1. InAlB2P4 (space group Pmm2): HSE06 volume 16.7 Å³ per atom
2. NiSn4 (space group I4/mmm), +2.4% biaxial strain in the (001) plane, other dimensions held: PBEsol (remark: without LO-TO splitting) highest zone-center phonon 157 cm⁻¹
3. InAl3Sb2P2 (space group P3m1): PBEsol volume 25.8 Å³ per atom
4. GaSiSb (space group P-3m1): PBEsol (remark: without LO-TO splitting) highest zone-center phonon 403 cm⁻¹